Simulation summary

Calculations on trigonal Li2LaScMg2Sb4 (P-3m1, no. 164) (temperature: 300, bands: hse06) with derived from Boltzmann transport at a constant relaxation time (r²SCAN's bands fitted to HSE06's, with spin-orbit coupling), and from Boltzmann transport with scattering in proportion to the density of states (r²SCAN's bands fitted to HSE06's, with spin-orbit coupling) yield an undoped Seebeck coefficient at 300 K on which both scattering models agree of 0.0 μV/K.

Calculations on orthorhombic Ac2BiO2 (Cmce, no. 64) (temperature: 300, bands: hse06) with derived from Boltzmann transport at a constant relaxation time (r²SCAN's bands fitted to HSE06's, with spin-orbit coupling), and from Boltzmann transport with scattering in proportion to the density of states (r²SCAN's bands fitted to HSE06's, with spin-orbit coupling) yield an undoped Seebeck coefficient at 300 K on which both scattering models agree of 233 μV/K.

With derived from Boltzmann transport at a constant relaxation time (r²SCAN's bands fitted to HSE06's, with spin-orbit coupling), and from Boltzmann transport with scattering in proportion to the density of states (r²SCAN's bands fitted to HSE06's, with spin-orbit coupling), we obtain for monoclinic ordered HfTe0.5SeS0.5 (P2/m, no. 10) (temperature: 300, bands: hse06) an undoped Seebeck coefficient at 300 K on which both scattering models agree of 163 μV/K.

Calculations on GeTe (P63mc) with derived from Boltzmann transport at a constant relaxation time (r²SCAN's bands fitted to HSE06's, with spin-orbit coupling), and from Boltzmann transport with scattering in proportion to the density of states (r²SCAN's bands fitted to HSE06's, with spin-orbit coupling) yield an undoped Seebeck coefficient at 300 K on which both scattering models agree of 0.0 μV/K.